DFT results

| compound | symmetry | system | functional | remark | mean outward shift of the defect site's first shell of neighbours [Å] | largest shift of a host atom [Å] |
|---|---|---|---|---|---|---|
| Ni4AuAgIn6 | No. 10 | Ag_Ni^0 (site 3 of 4), supercell of 36 atoms | r2SCAN meta-GGA | - | 0.079 | 0.124 |
| Ti4AuInN2 | No. 187 | Ti_Au^0, supercell of 32 atoms | r2SCAN meta-GGA | - | 0.008 | 0.049 |
| Ba2SrAg2 | No. 127 | Sr_Ba^0, supercell of 30 atoms | r2SCAN meta-GGA | - | -0.055 | 0.064 |
| In7GaSb8 | Pmm2 | neutral Ga-on-Sb antisite (site 2 of 6), 32-atom cell | r2SCAN meta-GGA | - | -0.143 | 0.148 |
| breathing pyrochlore CuGaCr4S8 | - | V_Cr^0, supercell of 28 atoms | r2SCAN meta-GGA | not the ground state | 0.049 | 0.197 |
| CdHgSSe | No. 8 | V_S^0 (site 2 of 4), supercell of 32 atoms | HSE06 hybrid DFT | - | -0.104 | 1.320 |
| ZrAgZn2 | No. 123 | Zn_Zr^0, supercell of 32 atoms | r2SCAN meta-GGA | - | -0.030 | 0.108 |
| MgScAu4Al2 | No. 166 | V_Mg^0, supercell of 32 atoms | r2SCAN meta-GGA | - | -0.222 | 0.535 |
| CaIn2PbBr6 | R3 | neutral In vacancy (site 1 of 2), 30-atom cell | r2SCAN meta-GGA | - | -0.006 | 0.601 |
| Ba2SrAu6 | No. 162 | Sr_Ba^0, supercell of 27 atoms | r2SCAN meta-GGA | - | -0.059 | 0.093 |
| Zr8In2C3N3 | No. 164 | V_Zr^0 (next to 6 N), supercell of 48 atoms | r2SCAN meta-GGA | - | 0.117 | 0.120 |
| Mo2S3Te | No. 10 | V_S^0 (site 1 of 3), supercell of 24 atoms | r²SCAN+D3(BJ) | - | -0.024 | 0.050 |
| FeCoAl | P3m1 | neutral Al-on-Co antisite (14-fold site), 36-atom cell | r2SCAN meta-GGA | - | 0.037 | 0.169 |
| Au2InSn2Sb | No. 160 | V_Sb^0, supercell of 24 atoms | r2SCAN meta-GGA | - | -0.095 | 0.213 |
| Cd4STe3 | No. 115 | V_Cd^0 (next to 2 S and 2 Te), supercell of 32 atoms | r2SCAN meta-GGA | - | -0.132 | 0.256 |
| Sn6GeSi5 | Pm | neutral Sn vacancy (site 2 of 6), 24-atom cell | r2SCAN meta-GGA | - | -0.662 | 2.315 |
| RuCoPbO6 | P312 | neutral O vacancy, 27-atom cell | r2SCAN meta-GGA | - | 0.168 | 0.215 |
| BaMgAuAg | No. 160 | V_Mg^0, supercell of 32 atoms | r2SCAN meta-GGA | - | -0.041 | 0.138 |
| HfV6Ga6 | No. 71 | Vac_Ga^0 (7-fold site), supercell of 26 atoms | r2SCAN meta-GGA | - | -0.050 | 0.158 |
| SrRhGa6 | No. 123 | V_Ga^0 (9-fold site), supercell of 32 atoms | r2SCAN meta-GGA | - | -0.050 | 0.240 |
| HgZn5S4Se2 | P1 | neutral S-on-Se antisite (next to 4 Zn), 24-atom cell | r2SCAN meta-GGA | - | -0.078 | 0.086 |
| TaTi5O12 | No. 12 | V_Ti^0 (site 1 of 3), supercell of 36 atoms | r2SCAN meta-GGA | - | 0.145 | 0.206 |
| Ba2Pd4GaSb3 | No. 115 | V_Ba^0, supercell of 30 atoms | r2SCAN meta-GGA | - | -0.030 | 0.136 |
| ErIr2Si2 | I4/mmm | neutral Er vacancy, 25-atom cell | DFT (PBEsol) | - | -0.002 | 0.037 |